Computed values

r²SCAN run on Li atom dissolved interstitially in amorphous GeS2, total charge +1, sample mean over the set of cells (remark: not checked against measurements; a learned potential made the glass; the guest binds to a flaw of the glass in some cells) finished: effective migration barrier over 10 Å, measured from the lowest site = 0.38 eV
HISS run on O_i near the a-HfO2/a-SiO2 interface, 1.0 Å deep in amorphous HfO2 measured from interface 2, +2 state with 2 Hf and 1 O neighbours, -2 state with 2 Hf and 1 Si neighbours (remark: one site in one model; the defect moves or rebonds away from this site; the same calculation in HSE06 missed its lab check) finished: effective electron correlation energy, U_eff, of the defect in charge state +1 = -1.27 eV, effective electron correlation energy, U_eff, of the defect in charge state 0 = 2.35 eV
PBEsol at r2SCAN's lattice run on zinc-blende GaP in F-43m, Si on Ga's site next to Te on P's site, charge 0, C3v symmetry, local vibrational mode: the highest of 3, 2-fold degenerate finished: ω_harm (64-site cell, 1 k-point) = 441 cm⁻¹
r2SCAN+rVV10//rev-vdW-DF2 run on Si3H8* dissociation to SiH3SiHSiH3* + H* over Si-terminated HfSi(210) (lattice constants b < c < a) (remark: not checked against measurements; an adsorbate has partly split) finished: reaction energy with each species adsorbed separately = -0.09 eV
RPBE on rescaled r2SCAN geometries run on AlCu3 in Pmmn, orthorhombic, isolated [100] nanowire with a diameter of 0.63 nm, made, a shorter than b, 11 atoms per repeat, as Al3Cu8 finished: N(EF) = 0.536 states/(eV atom)
r2SCAN ΔSCF on r2SCAN+rVV10 geometries run on Cl/Si(100)-(2×1) (1 ML, one Cl per dimer atom), C atom (bonded to 3 H and Al; one of 2 alike) of intact adsorbed AlHMe2, surface concentration Γ = 0.85 nm⁻² (remark: its lab check passed, but had no case like this; at best metastable, as a reacted form is lower) finished: BE(C 1s) relative to E_vac of the surface prior to adsorption (single-line experimental calibration) = 288.11 eV
RPBE//rev-vdW-DF2 run on H2O* decomposition to OH* and H* on the (111) face of rhodium carrying 1.9 acetylacetonate groups per square nanometer, 1.57 nm² cell, acac: acetylacetonate (remark: not checked against measurements) finished: reaction energy with each species adsorbed separately = 0.32 eV
harmonic transition-state theory on r2SCAN+rVV10//rev-vdW-DF2 run on *Ru(CH3)Cl3 + *H → *RuCl3 + *CH4 on the mixed Al/Ru-terminated RuAl(110) surface (remark: the same calculation in rev-vdW-DF2 missed its lab check on barriers; the saddle is only one stage's, and another may be higher; DFT didn't follow the whole path; the slab's lower magnetic state isn't used) finished: log10(kf/s⁻¹) at 200 °C, per site at unit coverages = 1.4, log10(kf/s⁻¹) at 300 °C, per site at unit coverages = 3.5, log10(kf/s⁻¹) at 400 °C, per site at unit coverages = 5.1, 300 °C reverse rate constant per site at unit coverages, log10(k/s⁻¹) = 8.3
PBE0-D3(BJ)//ωB97X-D3(BJ) run on gaseous SbH2(NEt2), name: (diethylamido)dihydridoantimony (remark: not checked against measurements; the ion is at best metastable) finished: adiabatic IP = 7.22 eV, adiabatic electron affinity (EA_a) = -0.15 eV, anion vertical electron detachment energy (VEDE) = 1.10 eV
transition-state theory on rev-vdW-DF2 with r2SCAN+rVV10's prefactor run on a single Cr adatom on monolayer WS2 (remark: the same calculation in r2SCAN+rVV10 missed its lab check on barriers; a closer site of lower spin may have been missed) finished: single-path hopping rate in the most favourable direction at 25 °C = 1.9e+09 s⁻¹, single-path hopping rate in the most favourable direction at 100 °C = 9e+09 s⁻¹, single-path hopping rate in the most favourable direction at 250 °C = 5.2e+10 s⁻¹, single-path hopping rate in the most favourable direction at 400 °C = 1.4e+11 s⁻¹
HSE run on wurtzite aluminium nitride in P6_3mc, hexagonal, beryllium-for-aluminum substitution neighboring a beryllium-for-aluminum substitution (Be_Al–Be_Al), charge -1, spin 1/2, about Cs symmetry, nucleus: N with 1 Be at 1.84 Å and 3 Al at 1.86 Å, 2.75 Å from the atom with the most spin finished: smallest-magnitude principal value of the ¹⁴N hyperfine tensor = 6.55 MHz, nitrogen-14 hyperfine interaction tensor eigenvalue with the middle absolute value = 6.62 MHz, ¹⁴N hyperfine A-tensor eigenvalue with the largest absolute value = 17.6 MHz, part of the ¹⁴N hyperfine constant a_iso due to core-electron spin polarization = -3.42 MHz
DD-PBE0 on HSE06 geometries run on cubic diamond (carbon), substitutional aluminum neighboring substitutional oxygen (Al_C–O_C), Q = 0, S = 1/2, point group ~Cs finished: total aluminum spin population = 0.01 electrons, total carbon spin population = 0.90 electrons, total oxygen spin population = 0.09 electrons
TASK run on Se on Si's site near the interface of SiO2 on Si(001), 3.7 Å into the Si from interface 1 (remark: one site in one model; shallow levels aren't counted) finished: equilibrium charge state at EF = E_VBM of Si = 2 e, defect charge state with the Fermi level at the Si conduction band edge = 0.00 e
r²SCAN run on interstitial H in non-crystalline In-Ta oxide of metal ratio In:Ta = 5:1, charge state +1, OH group bound to In (2.11 Å) and Ta (2.16 Å) through O, H···O distance to the next O 1.73 Å (remark: a learned potential made the glass; this method's wavenumbers just missed their lab check) finished: O-H stretching vibration wavenumber without anharmonic correction = 3119 cm⁻¹, oxygen–hydrogen bond length = 0.995 angstrom, q_Bader(H) = 0.63 e
LAK on r2SCAN geometries run on amorphous indium gallium oxide with an atomic In:Ga ratio of 2:1, In atom (bonded to 5 O at 2.00 to 2.39 Å), non-defective cell, melt-quench realization 4 (remark: such values missed their lab check, which had only other elements; a learned potential made the glass) finished: C_Q(¹¹⁵In) = 313 MHz
r2SCAN+rVV10 run on amorphous Hf2Si2O5N2 network, reaction Si-O + HCl → Si-Cl + H-O of one molecule with one Si-O bond, before reaction, with the molecule sitting by one 1.61 Å bond chosen for a low TS, where the attacked Si has bonds to 3 O and 1 N, and the leaving O to 2 Si with a bond angle of 176° (remark: a learned potential made the glass) finished: Bader charge on Si at the site of attack = 3.22 e, partial charge (Bader) on the leaving O = -1.64 e, Bader charge of the chlorine from the molecule = -0.36 e, Bader charge q(H) of the transferred atom = 0.37 e
HSE run on baddeleyite-type hafnium(IV) oxide, niobium-for-hafnium substitution neighboring a sulfur-for-oxygen substitution (Nb_Hf–S_O), charge -1, spin 1, on the O site with 3 Hf at a mean 2.08 Å, about C1 symmetry, nucleus: Hf with 7 O at 2.05 to 2.26 Å, 3.31 Å from the atom with the most spin finished: ∫(ρ↑ − ρ↓) dV over the atom's Voronoi cell = 0.009 electrons, integrated d spin density inside the atomic PAW sphere = 0.008 electrons
LC-ωPBE-D3(BJ)/SMD//B3LYP-D4 run on Si–O bond scission in aqueous Si(OSiH3)(OH)2-OH, a molecular model of SiO2, by H2O with the aid of H3PO4, 3 additional explicit H₂O, etchant at 1 mol L⁻¹, associative reaction path (remark: this method missed its lab check) finished: free energy of the pre-reaction complex with respect to the isolated reactants at 25 °C = 17.5 kJ mol⁻¹, free energy of the adduct intermediate relative to the isolated reactants at 25 °C = 77.0 kJ mol⁻¹, ΔG(separated reactants → product complex) at 25 °C = 21.0 kJ mol⁻¹
r2SCAN+rVV10 run on bare Ru(0001), band of the C-O stretch of O bonded to C and Ru (the higher in wavenumber of 2 such; one mode per cell) at the reacting site after the step W(CO)6 → W(CO)5* + CO*, 1.0 nm² cell (remark: such values missed their lab check in r2SCAN+rVV10; the product may have lower forms) finished: harmonic normal-mode frequency = 1564 cm⁻¹
ωB97X-D3(BJ) run on transition state of the gas-phase ligand exchange Pt(MeCp)(CH3)3 + SiCl4 → Pt(MeCp)(CH3)2Cl + SiCl3CH3, on the singlet surface finished: breaking Pt–C bond length = 2.76 angstrom, bond order (Mayer) of the Pt–C bond undergoing cleavage = 0.19, breaking Si–Cl bond length = 2.41 angstrom, bond order (Mayer) of the Si–Cl bond undergoing cleavage = 0.62, length of the developing platinum–chlorine bond = 3.03 angstrom, MBO(Pt···Cl) for the bond being formed = 0.34
HSE run on tetragonal SrTiO3 in I4/mcm, Tc on Ti's site, charge +1, spin 1, about C1 symmetry, nucleus: O with 1 Tc at 1.89 Å, 1 Ti at 2.09 Å and 2 Sr at 2.70 to 2.72 Å, 1.89 Å from the atom with the most spin, mean of 2 alike (remark: some of the distortion may be the host's own) finished: a_iso(¹⁷O) = -1.41 MHz, anisotropic ¹⁷O hyperfine coupling constant b (A∥ = a + 2b) = -7.84 MHz, oxygen-17 quadrupole coupling constant (QCC) = 2.58 MHz, η_EFG = 0.72, ∫(ρ↑ − ρ↓) dV over the atom's Voronoi cell = 0.070 electrons, atomic s spin population ρs (PAW sphere) = 0.001 electrons
rev-vdW-DF2//r2SCAN+rVV10 run on Ti(0001) with a terrace I coverage of 3.4 nm⁻², etch step *TiI + *I → TiI2(g) (the Ti is an adatom, and takes I from the terrace), 1.19 nm² supercell (remark: not checked against measurements; its electronic state is in doubt; r2SCAN+rVV10's magnetism here may be an artefact; the open-shell product is less sure; the saddle may be that of another motion) finished: effective activation energy Ea,eff (largest uphill climb from any state to a later one, desorption included) = 5.58 eV
HSE run on monoclinic zirconium(IV) oxide in P2_1/c, monoclinic, nitrogen-for-oxygen substitution neighboring a silicon-for-zirconium substitution (N_O–Si_Zr), charge 0, spin 1/2, on the O site with 4 Zr at a mean 2.21 Å, about C1 symmetry, nucleus: O with 3 Zr at 2.04 to 2.12 Å, 2.64 Å from the atom with the most spin (remark: this charge is never the stable one) finished: smallest-magnitude principal value of the ¹⁷O hyperfine tensor = -0.95 MHz, oxygen-17 hyperfine interaction tensor eigenvalue with the middle absolute value = -1.41 MHz, largest-magnitude principal value of the ¹⁷O hyperfine tensor = -6.75 MHz, core-polarization contribution to the ¹⁷O isotropic hyperfine coupling constant = 1.23 MHz
HSE06 (relaxed in HSE06) run on interstitial H in amorphous In-Ti oxide (In:Ti = 5:1), mean over samples, Fermi level at the conduction band minimum, against ½H2 (remark: a learned potential made the glass; not checked against measurements; single trapped electrons weren't searched, and may be lower in hybrids) finished: formation energy at the most stable site in charge state +1 = -1.09 eV, ΔEf(q = -1) at the lowest-energy site, with q = -1 limited to the hydride = 0.62 eV